Calculated properties

We ran DFT-r2SCAN on an O atom (bonded to 4 In; 3.68 Å from the defect) at an O vacancy holding one H (charge +1; as H on metal; the missing O was bonded to 2 In and 1 Zn; nearest metals Zn at 1.8 Å, In at 2.1 Å, In at 2.6 Å, In at 3.7 Å and Zn at 3.8 Å) in amorphous In-Zn oxide (In:Zn = 2:1) (remark: such values missed their lab check; a learned potential made the glass; includes a lasting rearrangement of the glass; the sign means little, as η is near 1) and found that its oxygen-17 quadrupolar coupling C_Q is 1.97 MHz and its quadrupole asymmetry parameter η is 0.98. We ran DD-RSH-CAM on Co on Ta's site in B-Ta2O5 (C2/c) (remark: this method missed its lab check on levels) and found that its free-to-bound emission linewidth at 300 K (hole capture in charge state -3) is 0.75 eV. We ran PBEsol on HSE06 geometries on the point defect Pd_Al in alpha-Al2O3 (charge 0, spin 1/2, about C1 symmetry, nucleus: O with 4 Al at 1.85 to 1.98 Å, 4.7 Å from the atom with the most spin) and found that its ¹⁷O hyperfine coupling (A_xx + A_yy + A_zz)/3 is -4.17 MHz, its anisotropic part b of the ¹⁷O hyperfine interaction (A∥ = a_iso + 2b) is -1.82 MHz, its ¹⁷O NQCC is 2.58 MHz and its N↑ − N↓ in the atom's Voronoi cell is 0.011 electrons. We ran RPBE on rescaled r²SCAN geometries on the Ru_Mo-C_i pair in cubic Mo (Im-3m) (108-site supercell, pair distance 1.92 Å, no shared host neighbors, C coordinated to 5 Mo) (remark: not checked against measurements) and found that its binding energy (positive for attraction) is 0.422 eV. When the gas-phase dissociation Hf(NMe2)3(OAc)⁻ → Hf(NMe2)2(OAc) + NMe2⁻ is calculated with ωB97M-V//ωB97X-D3(BJ) (remark: not checked against measurements; the ion is at best metastable), the dissociation energy at 0 K is 3.51 eV. We ran r²SCAN+rVV10 on rev-vdW-DF2 geometries on an ordered monolayer of the sulfonic acid C6H6O3S (R-SO3H → RSO3* + H*, R = phenyl, H* on a surface anion) on bare tetragonal SrTiO3(001), TiO2-ended (surface density 3.3 molecules per nm², 1 in each cell) (remark: not checked against measurements) and found that its monolayer formation energy per molecule from the uncoated substrate and the vapor (negative values favorable) is -3.22 eV. When MoOCl4 adsorbed at the bare (-111) face of monoclinic ZrO2 (adsorbed without dissociation, 0.75/nm²) is calculated with RPBE-D3//r²SCAN+rVV10 (remark: not checked against measurements; partly dissociated, with a bond stretched by over 18%), the adsorption energy E_ads (negative = exothermic) is -2.70 eV. When the N_i–Hf_Al complex in wurtzite AlN (P63mc) (charge -2, atom: N with 5 Al at 1.94 to 2.05 Å, 1 Hf at 2.12 Å and 3 N at 2.28 to 2.31 Å, part of the defect) is calculated with DFT-r2SCAN, the net Bader charge on N in the ground state is -2.25 e and the defect-induced change in the Bader charge on nitrogen is 0.15 e. When the gas-phase ligand exchange Sc(Me-amd)Cp2 + SiH2Cl2 → ScCp2Cl + SiH2ClN(C(CH3)(NCH3))(CH3) (Me-amd: N,N'-dimethylacetamidinate) is calculated with PBE0-D3(BJ)//ωB97X-D3(BJ) (remark: not checked against measurements), the singlet TS enthalpy at 298 K with respect to the isolated reactants (step 2 of 2) is 8.3 kJ/mol. We ran PBEsol on rescaled r²SCAN geometries on the point defect N_i in cubic Ag (Fm-3m) (energetically preferred site, N with 6 neighboring Ag, referenced to N2 gas) (remark: the same calculation in r2SCAN missed its lab check on heats of solution) and found that its energy of solution ΔE_sol (ZPE not included) is 2.93 eV and its dissolution energy with r2SCAN zero-point correction is 2.92 eV. When a 4-atom manganese cluster adsorbed on the α-cristobalite SiO2(101) surface bearing 2.4 trimethylsiloxy and 2.4 OH groups per nm² (lowest-energy structure found, unreacted with the surface) is calculated with HSE06+D3(BJ)//r²SCAN+rVV10 (remark: the same calculation in r2SCAN+rVV10 missed its lab check; an atom lies within the surface; may include a change of the surface itself; includes the cost of raising sunken adatoms to the surface; rests on an intact structure that is metastable against reacting with the surface; its magnetic state differs between methods), the island binding energy per atom with respect to well-separated adatoms (> 0 if bound) is 0.38 eV. When vapor-phase SiH2Cl2 addition to VOCl3 producing V(SiH2ClO)Cl4 is calculated with CCSD(T)//ωB97X-D3(BJ) (remark: not checked against measurements), the 298 K reaction enthalpy is 80.5 kJ/mol. When Y on Hf's site next to interstitial H in monoclinic HfO2 (P21/c) (charge -1, spin 1/2, about C1 symmetry, nucleus: Y with 7 O at 2.15 to 2.35 Å and 1 H at 2.73 Å, part of the defect, 4.23 Å from the atom with the most spin) is calculated with DD-PBE0 on HSE06 geometries (remark: hardly checked against measurements for such a metal; this charge is never the stable one; the isotropic part lacks core polarization), the A_iso(⁸⁹Y) is 0.00 MHz and the axial component b of the ⁸⁹Y hyperfine tensor (where A∥ = a + 2b) is -0.03 MHz. We ran optB88-vdW//rev-vdW-DF2 on the reaction Rh(C2H4)2(acac)* → Rh(CH3C(O)CHC(CH2)O)(C2H4)2* + H* on Rh(111) precovered with 10.2 O per nm² (1.57 nm² cell, acac: acetylacetonate) (remark: the same calculation in rev-vdW-DF2 missed its lab check on clean surfaces' barriers; includes a transfer of charge that depends on the cell, and is probably overstated) and found that its reaction barrier measured from the adsorbed reactant is 1.35 eV. When the aqueous conversion of [RuO2(H2PO4)(OH)(H2O)] (trigonal bipyramidal, singlet, ligand bound by 1 phosphoryl O, protonated at phosphoryl O ×2) to [RuO2(H2PO4)(OH)(H2O)] (trigonal bipyramidal, triplet, ligand bound by 1 phosphoryl O, protonated at phosphoryl O ×2) (ligand, in any protonation state: phosphate) is calculated with r²SCAN-D4/SMD//B3LYP-D4 with no outer waters (remark: not checked against measurements; a closed shell was kept, though an open one is lower), the ΔG⦵ at 25 °C is -4.9 kJ/mol. We ran CCSD(T)//ωB97X-D3(BJ) on the homogeneous gas-phase protolytic reaction between SiH(CH3)(OH)2 and H2O producing SiH(OH)3 and CH4 (remark: the same calculation in ωB97M-V missed its lab check on activation energies) and found that its singlet TS enthalpy relative to isolated reactants (T = 298 K) is 160.0 kJ/mol. When an O atom (bonded to 3 Ga; 2.94 Å from the defect) at an O vacancy with two H 2.7 and 4.2 Å away (charge +2; as one H on metal and a hydroxyl; the missing O was bonded to 3 Ga; the metals nearest to the vacant site are Ga at 2.0 Å, Ga at 2.1 Å, Ga at 2.4 Å, Ga at 2.8 Å and Ga at 3.4 Å) in amorphous Ga-Zn oxide (Ga:Zn = 5:1) is calculated with DFT-r2SCAN (remark: such values missed their lab check; a learned potential made the glass), the oxygen-17 quadrupolar coupling C_Q is 5.47 MHz and the quadrupole asymmetry parameter η is 0.45. When the reaction Ir(cod)(Cp)* → Ir(cyclo[CCH2CH2CHCHCH2CH2CH])(Cp)* + H* on Ir(111) precovered with 7.4 O per nm² (1.61 nm² cell, cod: 1,5-cyclooctadiene) is calculated with harmonic transition-state theory on RPBE//rev-vdW-DF2 (remark: the barrier may be too high, as the path starts above the reactants' lowest state; may be too fast, as any rise to the separated fragments isn't counted; the reactant is unbound in this method, so this means little), the log10 k_f(200 °C) in s⁻¹ is -4.1, the log10 k_f(300 °C) in s⁻¹ is -1.0 and the log10 k_f(400 °C) in s⁻¹ is 1.2. We ran DFT-r2SCAN on Mn at the coincidence interface of Ir(111) with Si-terminated 3C-SiC(111) (one solute atom per 0.77 nm², matched at 4:3 surface cells, rotated by 30°, SiC strained by 1.9% and 1.9%) (remark: not checked against measurements; an idealized interface, with no sites tried inside the SiC; the conductor would break within itself first; includes a transfer of charge that parted faces wouldn't have) and found that its ΔE_seg (free surface) for a solute moving from a bulk Ir substitutional site onto the SiC fracture surface, negative if bound is 0.86 eV. We ran LAK on r²SCAN geometries on an O atom (bonded to 2 Ga and 1 Zn; 3.13 Å from the defect) at an O vacancy with one H 2.2 Å away (charge -1; as H on metal; the missing O was bonded to 1 Ga and 3 Zn; the metals nearest to the vacant site are Zn at 1.5 Å, Zn at 1.9 Å, Zn at 2.1 Å, Ga at 2.3 Å and Ga at 3.4 Å) in amorphous Ga-Zn-O with Ga:Zn = 1:1 (remark: such values missed their lab check; a learned potential made the glass; the structure isn't a minimum in HSE06; metals trap two of the electrons) and found that its oxygen-17 quadrupolar coupling C_Q is 4.64 MHz. When the gas-phase oxidative addition IrH(PF3)3 + CH4 → IrH2(CH3)(PF3)3 is calculated with PBE0-D3(BJ)//ωB97X-D3(BJ) (remark: the same calculation in ωB97M-V missed its lab check on activation energies), the singlet TS enthalpy relative to isolated reactants (T = 298 K) is 43.9 kJ/mol. We ran DFT-r2SCAN on tetragonal HfO2 (P42/nmc) with anion-sublattice substitution of 3.12% N and 3.12% H (relaxed lattice, Hf32O60N2H2 simulation cell) (remark: the same calculation in r2SCAN+rVV10 missed its lab check; the tetragonal cell has distorted in this method) and found that its relative energy (polar Pca2_1 phase = 0) is 69.1 meV per formula unit. When grain boundary diffusion of Si along the Σ3(112)[1-10] symmetric tilt boundary of fcc Cu is calculated with RPBE (remark: the same calculation in r2SCAN missed its lab check), the excess energy of Si on a substitutional site over the most favorable Si configuration there is 0.00 eV, the excess energy of the Si_Cu–V_Cu defect complex over the most favorable Si state there is 0.56 eV and the ΔE_int for Si (interstitial or interstitialcy, relative to the most stable Si state there) is 0.86 eV. We ran RPBE//rev-vdW-DF2 on the reaction Ni2Al3(s) + NiCp2(g) → 3 NiAl(s) + 15/2 C(s) + 5/2 CH4(g) (remark: this method missed its lab check, putting depositions too far uphill) and found that its reaction energy (electronic) is -5.18 eV, its ΔG_rxn (200 °C, each gas at 1 bar) is -5.90 eV, its ΔG_rxn (300 °C, each gas at 1 bar) is -6.04 eV and its ΔG_rxn (400 °C, each gas at 1 bar) is -6.17 eV.